Relaxed structures from a DFT study of these cases:
- an O vacancy with added H near the interface of SiO2 on Si0.75Ge0.25(001) strained to Si
- an O vacancy near the interface of SiO2 on Si0.75Ge0.25(001) strained to Si

They can include metastable forms and reference structures, such as a clean host or a free molecule. Learned potentials proposed many of the starting structures, and made any amorphous part.

A periodic cell (Ge20H7O68Si113, charge +3), relaxed in r2SCAN:
208
Lattice="10.8886 0 0 0 10.8886 0 0.5327 0.1803 30.2467" pbc="T T T"
O 2.846 8.181 0.167
O 8.372 2.682 0.264
Si 4.428 4.101 0.59
Si 1.685 7.085 0.569
Si 3.972 9.305 0.608
Si 1.304 1.253 0.672
Si 7.283 1.539 0.731
Si 7.477 7.346 0.741
Si 9.165 9.08 0.715
Si 9.487 3.764 0.816
Si 2.852 5.399 1.852
Si 5.618 8.182 1.943
Si 2.852 0.023 1.965
Si 5.705 2.75 2.038
Si 8.35 5.503 1.972
Si 0.119 8.189 1.968
Si 8.331 10.825 2.097
Si 0.106 2.597 2.17
Si 4.239 6.76 3.247
Si 4.248 1.383 3.309
Si 1.545 4.057 3.315
Si 1.506 9.533 3.326
Si 7.027 4.123 3.376
Si 9.735 6.786 3.37
Si 6.892 9.528 3.401
Si 9.656 1.269 3.49
Si 2.917 2.739 4.728
Si 2.908 8.152 4.676
Si 8.336 8.167 4.732
Si 8.346 2.738 4.793
Ge 0.182 5.396 4.772
Ge 5.575 5.434 4.755
Ge 0.161 10.803 4.849
Ge 5.547 10.897 4.794
Ge 1.577 6.808 6.14
Si 4.202 9.483 6.142
Ge 1.558 1.37 6.153
Ge 6.973 1.382 6.178
Si 9.707 4.041 6.179
Si 4.24 4.059 6.159
Ge 6.986 6.815 6.154
Si 9.655 9.461 6.197
Si 8.352 5.409 7.55
Si 0.169 2.705 7.584
Si 5.599 2.737 7.579
Si 2.917 5.423 7.573
Si 0.166 8.135 7.562
Si 5.585 8.174 7.556
Si 2.891 10.851 7.559
Si 8.335 10.868 7.579
Si 4.232 1.359 8.889
Si 9.686 1.351 8.94
Si 1.564 4.041 8.915
Si 7.005 4.06 8.923
Si 4.254 6.808 8.934
Si 9.701 6.77 8.901
Si 1.531 9.49 8.912
Si 6.962 9.509 8.917
Si 2.93 2.709 10.316
Si 8.358 2.731 10.343
Ge 5.627 5.415 10.331
Ge 11.06 5.385 10.31
Si 8.344 8.137 10.259
Si 2.9 8.175 10.324
Ge 11.048 10.84 10.333
Ge 5.569 10.886 10.31
Ge 1.587 1.337 11.723
Ge 6.936 1.399 11.728
Si 4.268 4.045 11.726
Ge 1.567 6.765 11.717
Ge 7.036 6.801 11.733
Si 9.652 9.448 11.674
Si 4.214 9.541 11.728
Si 9.728 4.044 11.753
Si 5.608 8.196 13.042
Si 8.277 10.808 13.009
Si 0.232 2.699 13.116
Si 2.963 5.401 13.124
Si 10.994 8.086 13.058
Si 5.584 2.761 13.205
Si 8.41 5.42 13.152
Si 2.9 10.87 13.202
Si 9.668 1.261 14.274
Si 4.315 6.85 14.424
Si 1.469 9.387 14.396
Si 6.941 9.502 14.438
Si 1.648 4.022 14.501
Si 7.043 4.108 14.529
Si 4.235 1.396 14.606
Si 9.728 6.785 14.565
Si 10.943 10.745 15.644
Si 8.423 2.613 15.724
Si 2.859 8.097 15.782
Si 8.351 8.246 15.831
Ge 0.295 5.397 15.905
Ge 5.824 5.694 15.884
Ge 5.62 10.863 15.908
Si 3.126 2.93 16.074
O 1.118 0.91 16.319
Si 10.13 3.584 16.999
Si 3.98 9.614 17.125
Si 7.282 1.153 17.151
Si 4.374 4.516 17.243
Si 9.447 9.798 17.167
Si 1.942 6.495 17.254
Si 0.853 1.976 17.511
O 2.362 2.595 17.543
Ge 6.936 7.242 17.458
O 8.372 10.939 17.72
O 3.17 5.533 17.803
H 3.044 10.564 17.785
O 6.636 2.12 18.337
H 9.694 3.916 18.397
O 10.058 8.967 18.441
O 1.162 7.159 18.517
Si 5.365 8.593 18.641
O 11.192 1.173 18.794
Si 5.948 3.511 18.825
H 8.274 3.944 18.772
O 7.484 4.482 19.046
O 9.594 6.442 19.198
Si 10.688 7.678 19.211
Si 7.995 6.19 19.362
O 6.013 9.868 19.456
O 4.821 7.535 19.773
O 5.404 3.4 20.318
Si 10.842 1.244 20.379
O 9.24 1.143 20.674
O 11.068 8.148 20.7
O 4.687 0.9 20.798
O 0.491 2.67 20.883
O 7.662 6.34 20.924
Si 5.615 10.476 20.919
O 0.645 10.818 21.032
Si 4.577 2.42 21.343
O 3.048 2.861 21.317
Si 4.538 7.737 21.373
O 1.537 5.01 21.591
O 6.977 10.913 21.64
O 3.023 7.277 21.667
O 4.803 9.307 21.703
Si 10.9 9.454 21.651
Si 8.552 0.227 21.843
Si 1.6 3.388 21.816
O 9.299 9.677 21.824
O 5.527 6.821 22.255
Si 6.991 6.168 22.416
Si 2.314 6.093 22.516
O 5.258 2.57 22.792
O 6.95 4.596 22.796
O 0.741 9.196 23.052
O 8.787 0.927 23.268
O 1.247 2.945 23.321
O 3.464 5.246 23.283
O 7.767 6.971 23.575
Si 6.194 3.499 23.736
O 1.367 6.724 23.65
H 1.742 3.308 24.064
Si 0.679 8.073 24.209
O 10.052 7.718 24.544
O 7.193 2.544 24.563
Si 8.092 1.203 24.695
O 5.3 4.298 24.822
Si 3.905 5.103 24.826
Si 8.601 7.208 24.946
O 7.185 10.802 25.123
O 2.719 4.212 25.496
O 4.072 6.546 25.524
O 1.396 8.629 25.524
O 9.292 1.46 25.747
O 8.703 5.796 25.751
O 7.958 8.359 25.893
O 5.441 8.822 25.912
Si 6.884 9.551 26.118
H 2.877 10.601 26.121
O 0.764 2.68 26.378
Si 4.561 7.643 26.614
Si 2.188 9.432 26.676
Si 2.042 3.564 26.811
Si 10.159 2.231 26.858
O 9.379 3.607 27.24
Si 8.984 5.183 27.221
O 3.278 8.373 27.286
O 3.141 2.624 27.532
O 5.325 4.15 27.63
O 6.933 10.171 27.627
O 5.435 6.831 27.728
O 1.654 4.775 27.804
O 1.141 9.945 27.811
O 10.202 6.035 27.912
O 5.393 1.449 27.965
O 10.362 1.173 28.086
O 7.635 5.357 28.092
Si 4.587 2.824 28.212
Si 6.046 5.449 28.303
Si 6.178 0.229 28.689
Si 0.603 5.534 28.754
Si 11.036 10.759 28.782
O 9.925 9.729 29.395
O 1.407 6.733 29.497
O 5.133 10.2 29.534
H 7.72 7.291 29.558
O 7.254 0.92 29.685
O 4.422 3.121 29.81
O 10.947 4.472 29.846
H 2.369 2.356 29.916
O 5.769 5.376 29.918
O 0.928 0.33 30.13

A periodic cell (Ge20H7O68Si113, charge +1), relaxed in r2SCAN:
208
Lattice="10.8886 0 0 0 10.8886 0 0.5327 0.1803 30.2467" pbc="T T T"
O 8.362 2.696 0.249
O 2.847 8.185 0.151
Si 4.434 4.105 0.623
Si 1.687 7.09 0.591
Si 3.967 9.308 0.628
Si 1.316 1.278 0.705
Si 7.282 1.552 0.757
Si 9.473 3.772 0.833
Si 7.49 7.37 0.766
Si 9.182 9.095 0.751
Si 2.847 5.404 1.843
Si 5.616 8.196 1.946
Si 2.857 0.03 1.97
Si 5.716 2.762 2.046
Si 8.358 5.515 1.974
Si 0.134 8.193 1.972
Si 8.328 10.842 2.097
Si 0.082 2.603 2.177
Si 4.251 1.396 3.324
Si 1.54 4.062 3.322
Si 4.241 6.764 3.26
Si 1.508 9.544 3.35
Si 7.035 4.139 3.399
Si 9.74 6.797 3.383
Si 6.891 9.543 3.412
Si 9.65 1.271 3.52
Si 2.918 2.755 4.717
Ge 5.573 5.438 4.749
Si 2.913 8.164 4.659
Si 8.339 8.182 4.718
Si 8.351 2.749 4.785
Ge 0.183 5.404 4.767
Ge 0.163 10.816 4.846
Ge 5.549 10.906 4.792
Ge 1.582 6.825 6.14
Si 4.199 9.493 6.146
Ge 1.562 1.389 6.158
Ge 6.974 1.402 6.184
Si 4.236 4.071 6.17
Si 9.705 4.052 6.186
Ge 6.987 6.832 6.151
Si 9.653 9.472 6.203
Si 8.349 5.425 7.529
Si 0.163 8.147 7.543
Si 5.591 8.189 7.537
Si 2.891 10.867 7.539
Si 0.172 2.721 7.569
Si 5.598 2.749 7.565
Si 2.918 5.442 7.557
Si 8.338 10.883 7.561
Si 4.232 1.37 8.885
Si 9.686 1.367 8.935
Si 1.562 4.061 8.91
Si 7.004 4.078 8.915
Si 4.257 6.83 8.928
Si 9.699 6.784 8.894
Si 1.528 9.508 8.901
Si 6.963 9.528 8.91
Si 8.348 8.158 10.234
Si 2.931 2.728 10.287
Si 8.359 2.751 10.319
Ge 5.628 5.432 10.306
Ge 11.054 5.4 10.29
Si 2.903 8.202 10.298
Ge 5.57 10.901 10.29
Ge 11.047 10.855 10.311
Ge 1.586 1.358 11.706
Ge 6.938 1.417 11.715
Si 4.268 4.062 11.705
Si 9.728 4.061 11.744
Ge 1.562 6.792 11.693
Ge 7.038 6.822 11.716
Si 9.648 9.47 11.661
Si 4.213 9.566 11.72
Si 10.997 8.111 13.034
Si 5.61 8.219 13.017
Si 8.281 10.831 12.992
Si 11.114 2.707 13.094
Si 2.959 5.423 13.082
Si 8.411 5.44 13.131
Si 5.582 2.784 13.179
Si 2.907 10.907 13.185
Si 9.664 1.277 14.277
Si 4.316 6.856 14.389
Si 1.46 9.429 14.373
Si 6.939 9.527 14.418
Si 1.652 4.043 14.464
Si 7.045 4.12 14.507
Si 9.727 6.817 14.545
Si 4.237 1.44 14.609
Si 10.947 10.771 15.649
Si 8.42 2.639 15.718
Si 2.878 8.141 15.729
Ge 5.836 5.726 15.849
Si 8.34 8.265 15.814
Ge 11.152 5.361 15.863
Ge 5.64 10.906 15.891
Si 3.094 2.979 16.073
O 1.114 0.94 16.343
Si 10.077 3.615 17.047
Si 1.851 6.578 17.15
Si 4.003 9.64 17.092
Si 7.298 1.182 17.164
Si 4.508 4.441 17.224
Si 9.443 9.804 17.155
Si 0.815 2.021 17.516
O 2.314 2.678 17.545
Ge 6.984 7.209 17.46
O 8.38 10.95 17.719
H 3.061 10.555 17.794
O 3.237 5.644 17.915
O 6.645 2.096 18.372
H 9.6 3.998 18.389
O 10.031 8.96 18.441
O 1.146 7.185 18.479
Si 5.372 8.552 18.568
H 3.603 6.179 18.662
O 11.201 1.196 18.811
Si 6.09 3.549 18.871
O 7.376 4.547 19.09
O 9.591 6.397 19.156
Si 10.639 7.649 19.188
Si 7.988 6.057 19.346
O 6.031 9.762 19.465
O 4.67 7.479 19.656
O 5.336 3.364 20.279
Si 10.816 1.191 20.383
O 9.215 1.052 20.667
O 11.053 8.088 20.681
O 4.707 0.834 20.787
O 7.748 6.373 20.929
Si 5.61 10.395 20.906
O 0.449 2.588 20.979
O 0.63 10.751 21.004
Si 4.577 2.364 21.31
O 3.027 2.751 21.333
Si 4.487 7.663 21.292
O 1.537 4.915 21.615
O 2.985 7.182 21.618
O 4.752 9.224 21.646
Si 10.897 9.39 21.637
O 6.964 10.795 21.666
Si 8.539 0.145 21.848
O 9.301 9.604 21.847
Si 1.598 3.294 21.863
O 5.509 6.738 22.115
Si 6.995 6.145 22.359
Si 2.299 6.021 22.522
O 6.952 4.571 22.746
O 5.27 2.532 22.758
O 0.765 9.135 23.027
O 8.783 0.868 23.259
O 3.471 5.214 23.29
O 1.29 2.883 23.386
O 1.355 6.667 23.647
O 7.655 6.953 23.591
Si 6.204 3.474 23.692
H 1.789 3.268 24.115
Si 0.644 8.015 24.187
O 9.996 7.67 24.429
O 7.216 2.531 24.517
Si 8.105 1.188 24.687
O 5.317 4.263 24.792
Si 3.929 5.079 24.832
Si 8.556 7.192 24.922
O 7.187 10.806 25.14
O 2.743 4.206 25.519
O 4.116 6.534 25.497
O 1.305 8.555 25.535
O 9.318 1.468 25.714
O 8.693 5.795 25.743
O 7.968 8.367 25.877
O 5.448 8.821 25.925
H 2.815 10.529 26.021
Si 6.89 9.553 26.139
O 0.774 2.692 26.391
Si 4.566 7.632 26.611
Si 2.139 9.388 26.647
Si 2.054 3.569 26.842
Si 10.165 2.232 26.855
O 9.366 3.603 27.213
Si 8.984 5.183 27.219
O 3.252 8.343 27.238
O 3.151 2.623 27.551
O 5.328 4.15 27.626
O 6.94 10.171 27.641
O 5.429 6.824 27.727
O 1.664 4.786 27.817
O 1.126 9.942 27.782
O 10.214 6.026 27.889
O 5.403 1.443 27.958
O 10.354 1.161 28.063
O 7.634 5.364 28.081
Si 4.603 2.82 28.231
Si 6.046 5.444 28.319
Si 6.181 0.23 28.715
Si 0.602 5.538 28.774
Si 11.048 10.764 28.787
O 9.95 9.744 29.418
O 1.397 6.743 29.506
O 5.128 10.198 29.536
H 7.74 7.315 29.578
O 7.253 0.93 29.696
O 4.457 3.118 29.82
O 10.929 4.468 29.838
O 5.771 5.375 29.922
H 2.39 2.419 29.988
O 0.988 0.369 30.08

A periodic cell (Ge20H7O68Si113, charge +1), relaxed in r2SCAN:
208
Lattice="10.8886 0 0 0 10.8886 0 0.5327 0.1803 30.2467" pbc="T T T"
O 2.809 8.188 0.156
O 8.328 2.694 0.253
Si 4.378 4.114 0.644
Si 1.656 7.091 0.608
Si 3.924 9.315 0.633
Si 1.265 1.278 0.71
Si 9.135 9.095 0.726
Si 7.238 1.566 0.775
Si 9.442 3.764 0.842
Si 7.443 7.366 0.753
Si 2.796 5.404 1.863
Si 5.569 8.186 1.941
Si 2.798 0.02 1.975
Si 8.306 5.508 1.963
Si 0.078 8.187 1.963
Si 5.657 2.756 2.055
Si 8.277 10.831 2.088
Si 10.922 2.589 2.192
Si 4.195 1.381 3.326
Si 1.486 4.051 3.328
Si 4.19 6.756 3.266
Si 1.449 9.529 3.349
Si 6.98 4.131 3.398
Si 9.683 6.786 3.374
Si 6.841 9.529 3.407
Si 9.597 1.248 3.522
Si 2.855 2.733 4.715
Si 2.848 8.144 4.658
Si 8.277 8.158 4.713
Si 8.287 2.722 4.778
Ge 0.115 5.385 4.763
Ge 5.506 5.413 4.752
Ge 5.487 10.881 4.788
Ge 0.1 10.788 4.851
Ge 1.513 6.802 6.135
Ge 6.913 6.81 6.141
Si 4.133 9.468 6.142
Ge 1.501 1.365 6.152
Ge 6.911 1.371 6.181
Si 4.166 4.035 6.173
Si 9.637 4.024 6.177
Si 9.588 9.44 6.202
Si 2.84 5.411 7.549
Si 8.255 5.381 7.507
Si 10.974 8.106 7.544
Si 5.517 8.159 7.534
Si 2.819 10.835 7.532
Si 5.518 2.695 7.566
Si 10.991 2.688 7.557
Si 8.265 10.841 7.56
Si 4.17 1.302 8.901
Si 9.617 1.329 8.919
Si 1.484 4.029 8.9
Si 6.91 4.036 8.903
Si 9.589 6.735 8.866
Si 4.182 6.791 8.917
Si 1.455 9.477 8.887
Si 6.888 9.486 8.918
Si 8.251 8.092 10.238
Si 2.873 2.694 10.262
Si 8.253 2.687 10.288
Ge 10.915 5.339 10.25
Ge 5.544 5.394 10.304
Si 2.826 8.165 10.275
Ge 5.495 10.818 10.338
Ge 10.967 10.812 10.299
Ge 1.41 6.772 11.587
Si 9.552 9.421 11.637
Ge 1.533 1.324 11.657
Ge 6.876 1.363 11.738
Si 4.189 4.024 11.705
Si 9.583 3.997 11.712
Ge 6.942 6.759 11.748
Si 4.155 9.437 11.771
Si 2.745 5.381 12.941
Si 10.974 2.622 13.001
Si 10.908 8.084 12.997
Si 8.18 10.719 13.018
Si 2.868 10.881 13.13
Si 5.54 2.76 13.199
Si 8.307 5.377 13.159
Si 5.511 8.052 13.156
Si 9.659 1.123 14.236
Si 1.434 4.013 14.313
Si 1.406 9.437 14.276
Si 4.034 6.671 14.402
Si 9.641 6.773 14.497
Si 6.841 9.444 14.513
Si 4.206 1.387 14.566
Si 7.07 3.978 14.613
Si 2.753 8.178 15.641
Si 10.97 10.71 15.643
Si 8.501 2.482 15.677
Si 3.037 3.061 15.757
Ge 11.081 5.4 15.811
Si 8.285 8.143 15.852
Ge 5.592 10.911 15.99
Si 4.121 5.098 16.189
O 1.143 0.853 16.363
Ge 6.345 4.932 16.758
Si 10.13 3.57 16.955
Si 1.815 6.614 17.074
Si 4.011 9.485 17.094
Si 9.492 9.665 17.129
Si 7.42 1.085 17.21
O 2.445 2.749 17.311
Si 0.96 2.057 17.432
O 3.144 5.689 17.415
Ge 7.157 7.048 17.675
O 8.456 10.812 17.728
H 3.1 10.32 17.933
H 9.604 3.919 18.293
O 10.114 8.876 18.428
O 1.262 7.154 18.5
O 7.075 2.03 18.556
Si 5.439 8.433 18.591
Si 6.798 3.62 18.685
O 0.561 1.344 18.832
Si 10.83 7.676 19.256
O 6.046 9.807 19.319
H 4.6 4.11 19.404
O 9.841 6.395 19.453
O 7.794 4.498 19.627
Si 8.251 6.105 19.626
O 5.311 3.527 19.726
O 4.859 7.513 19.831
Si 10.984 1.368 20.376
O 4.819 1.004 20.542
O 9.376 1.258 20.633
O 0.424 8.268 20.676
Si 5.707 10.531 20.726
Si 4.675 2.518 21.033
O 0.592 2.783 20.957
O 3.186 3.064 21.022
O 7.871 6.618 21.118
O 0.757 10.939 21.067
Si 4.619 7.859 21.403
O 7.068 11.007 21.423
O 1.644 5.123 21.611
O 4.866 9.458 21.612
Si 10.993 9.549 21.606
O 9.375 9.723 21.618
Si 8.638 0.274 21.707
Si 1.779 3.502 21.76
O 3.107 7.428 21.758
O 5.625 7.014 22.34
O 5.501 2.827 22.355
Si 7.109 6.4 22.533
Si 2.38 6.224 22.554
O 7.061 4.821 22.906
O 0.671 9.292 23.08
O 8.822 0.837 23.201
O 1.709 2.922 23.251
O 3.523 5.361 23.306
Si 6.271 3.586 23.591
O 1.381 6.828 23.65
O 7.831 7.195 23.727
H 2.036 3.393 24.028
Si 0.726 8.183 24.248
O 7.201 2.514 24.339
Si 8.109 1.194 24.603
O 5.253 4.149 24.71
Si 3.955 5.101 24.837
O 10.159 7.783 24.756
Si 8.674 7.321 25.104
O 7.199 10.826 25.11
O 2.719 4.268 25.487
O 1.575 8.788 25.452
O 9.291 1.535 25.644
O 4.221 6.505 25.567
O 8.691 5.865 25.827
O 5.505 8.819 25.919
O 8.051 8.473 26.053
Si 6.909 9.615 26.169
O 0.757 2.711 26.315
H 3.01 10.677 26.325
Si 4.637 7.646 26.65
Si 2.272 9.478 26.735
Si 10.158 2.243 26.806
Si 2.015 3.603 26.795
O 9.383 3.615 27.211
Si 8.974 5.186 27.276
O 3.325 8.35 27.286
O 3.109 2.667 27.516
O 5.271 4.205 27.629
O 6.889 10.268 27.645
O 1.597 4.803 27.778
O 5.506 6.87 27.782
O 1.138 9.909 27.811
O 10.356 1.134 27.978
O 5.34 1.495 27.975
O 10.171 6.043 27.974
O 7.62 5.292 28.137
Si 4.542 2.873 28.23
Si 6.038 5.454 28.363
Si 6.113 0.284 28.734
Si 0.582 5.53 28.802
Si 11.025 10.757 28.766
O 9.912 9.749 29.392
O 1.397 6.725 29.514
O 5.071 10.226 29.54
H 7.688 7.316 29.566
O 7.19 0.968 29.712
O 4.374 3.166 29.813
O 10.935 4.439 29.86
H 2.35 2.418 29.999
O 5.742 5.378 29.958
O 0.924 0.393 30.069

A periodic cell (Ge20H7O68Si113, charge +1), relaxed in r2SCAN:
208
Lattice="10.8886 0 0 0 10.8886 0 0.5327 0.1803 30.2467" pbc="T T T"
O 2.816 8.193 0.16
O 8.334 2.701 0.256
Si 4.388 4.117 0.64
Si 1.663 7.095 0.606
Si 3.932 9.32 0.631
Si 1.268 1.283 0.712
Si 9.14 9.099 0.724
Si 7.245 1.571 0.772
Si 9.45 3.769 0.843
Si 7.447 7.369 0.752
Si 2.803 5.408 1.859
Si 5.575 8.191 1.94
Si 2.804 0.025 1.972
Si 8.311 5.513 1.962
Si 0.083 8.192 1.961
Si 5.665 2.761 2.054
Si 8.282 10.835 2.086
Si 0.039 2.594 2.195
Si 4.199 1.387 3.323
Si 1.492 4.059 3.326
Si 4.194 6.76 3.264
Si 1.454 9.535 3.346
Si 6.985 4.137 3.398
Si 9.687 6.792 3.372
Si 6.845 9.535 3.405
Si 9.601 1.252 3.521
Si 2.86 2.739 4.711
Si 2.852 8.149 4.655
Si 8.28 8.165 4.71
Si 8.291 2.727 4.777
Ge 0.118 5.39 4.759
Ge 5.509 5.418 4.75
Ge 0.104 10.792 4.849
Ge 5.49 10.886 4.785
Ge 1.503 1.373 6.149
Ge 1.514 6.807 6.131
Ge 6.916 6.817 6.138
Si 4.136 9.474 6.139
Ge 6.914 1.377 6.178
Si 4.168 4.04 6.171
Si 9.641 4.031 6.174
Si 9.591 9.445 6.2
Si 2.839 5.415 7.546
Si 8.256 5.387 7.502
Si 10.976 8.111 7.54
Si 5.52 8.166 7.532
Si 2.822 10.843 7.527
Si 5.519 2.7 7.562
Si 10.992 2.694 7.555
Si 8.267 10.846 7.557
Si 4.174 1.306 8.898
Si 9.616 1.337 8.915
Si 1.483 4.034 8.902
Si 6.911 4.041 8.897
Si 9.589 6.742 8.862
Si 4.18 6.796 8.909
Si 1.456 9.486 8.879
Si 6.892 9.492 8.917
Ge 10.908 5.344 10.249
Si 8.254 8.098 10.238
Si 2.875 2.696 10.259
Si 8.249 2.692 10.284
Ge 5.541 5.4 10.295
Si 2.828 8.174 10.265
Ge 5.5 10.826 10.339
Ge 10.966 10.817 10.291
Ge 1.402 6.792 11.574
Si 9.552 9.433 11.635
Ge 1.534 1.323 11.652
Ge 6.876 1.373 11.745
Si 4.195 4.027 11.698
Si 9.57 4.005 11.71
Ge 6.939 6.761 11.74
Si 4.157 9.44 11.765
Si 2.739 5.392 12.91
Si 10.965 2.622 12.983
Si 10.906 8.097 12.998
Si 8.182 10.726 13.022
Si 2.868 10.876 13.126
Si 5.54 2.773 13.21
Si 8.279 5.372 13.162
Si 5.525 8.067 13.151
Si 9.665 1.133 14.236
Si 1.428 4.025 14.273
Si 1.412 9.438 14.288
Si 4.028 6.676 14.374
Si 9.608 6.792 14.472
Si 6.848 9.452 14.524
Si 4.212 1.372 14.558
Si 7.043 4.003 14.657
Si 2.797 8.188 15.644
Si 10.994 10.74 15.65
Si 8.488 2.487 15.668
Si 3.02 3.051 15.705
Ge 11.032 5.386 15.755
Si 8.279 8.142 15.87
Ge 5.604 10.925 15.999
Si 4.222 5.04 16.065
O 1.167 0.909 16.348
Ge 6.35 4.88 16.888
Si 10.101 3.583 16.953
Si 1.702 6.668 16.991
Si 4.034 9.499 17.112
Si 9.507 9.677 17.122
Si 7.434 1.105 17.228
O 2.408 2.864 17.29
Si 0.942 2.096 17.434
O 3.054 5.594 17.386
Ge 7.157 7.045 17.703
O 8.465 10.812 17.711
H 2.805 4.803 17.911
H 3.081 10.323 17.912
H 9.597 3.978 18.279
O 10.141 8.895 18.416
O 1.249 7.149 18.465
O 7.13 2.03 18.554
Si 5.455 8.454 18.619
O 0.565 1.362 18.821
Si 6.724 3.578 18.882
Si 10.837 7.699 19.265
O 6.046 9.826 19.335
O 9.856 6.424 19.464
O 7.886 4.492 19.6
Si 8.271 6.092 19.648
O 4.822 7.534 19.818
O 5.477 3.493 19.911
Si 11 1.386 20.38
O 4.818 1 20.594
O 9.395 1.251 20.636
O 0.468 8.302 20.659
Si 5.705 10.549 20.759
O 0.598 2.809 20.934
Si 4.727 2.565 21.025
O 3.192 3.03 21.031
O 7.885 6.606 21.136
O 0.795 10.962 21.059
Si 4.611 7.852 21.404
O 7.097 10.977 21.433
O 1.672 5.124 21.581
O 4.892 9.439 21.632
Si 11.045 9.574 21.615
Si 8.658 0.275 21.723
Si 1.81 3.497 21.746
O 9.427 9.736 21.653
O 3.099 7.436 21.771
O 5.606 6.964 22.306
O 5.402 2.763 22.48
Si 7.083 6.35 22.526
Si 2.384 6.213 22.551
O 7.042 4.768 22.872
O 0.752 9.299 23.075
O 8.828 0.863 23.209
O 1.651 2.954 23.247
O 3.518 5.358 23.32
Si 6.241 3.563 23.613
O 1.364 6.807 23.64
O 7.753 7.15 23.749
H 2.05 3.385 24.011
Si 0.714 8.166 24.225
O 7.199 2.523 24.386
Si 8.111 1.205 24.614
O 10.105 7.809 24.632
O 5.288 4.207 24.754
Si 3.96 5.115 24.849
Si 8.656 7.315 25.077
O 7.214 10.822 25.112
O 2.737 4.262 25.501
O 1.5 8.716 25.498
O 4.188 6.531 25.575
O 9.296 1.532 25.66
O 8.738 5.871 25.819
O 5.51 8.826 25.925
O 8.055 8.462 26.051
Si 6.92 9.612 26.166
H 2.947 10.663 26.229
O 0.76 2.711 26.325
Si 4.628 7.662 26.652
Si 2.242 9.473 26.716
Si 10.161 2.25 26.814
Si 2.021 3.603 26.799
O 9.39 3.624 27.223
Si 8.982 5.195 27.273
O 3.326 8.387 27.289
O 3.105 2.664 27.535
O 5.268 4.207 27.638
O 6.902 10.266 27.647
O 1.599 4.806 27.779
O 5.486 6.877 27.788
O 1.147 9.934 27.82
O 10.355 1.151 27.999
O 5.344 1.495 27.976
O 10.169 6.049 27.995
O 7.615 5.313 28.115
Si 4.544 2.871 28.233
Si 6.035 5.462 28.355
Si 6.124 0.285 28.728
Si 0.588 5.533 28.804
Si 11.025 10.77 28.773
O 9.915 9.753 29.394
O 1.406 6.73 29.515
O 5.085 10.23 29.543
H 7.691 7.318 29.565
O 7.197 0.973 29.71
O 4.384 3.161 29.821
O 10.953 4.445 29.873
H 2.353 2.419 29.997
O 5.754 5.38 29.957
O 0.915 0.396 30.088
